## In diffusion along the Cu(111)/N-terminated TiN(111) coincidence interface, commensurate 4:3 interface supercell, rotated 30°, TiN strained -2.4%/-2.4%
PBEsol results
remark: the same calculation in r2SCAN missed its lab check; an idealized interface
energy barrier for migration along [1̄01] of the pair formed by In on a Cu site and a Cu vacancy: 0.94 eV
energy barrier for migration along [12̄1] of the pair formed by In on a Cu site and a Cu vacancy: 0.94 eV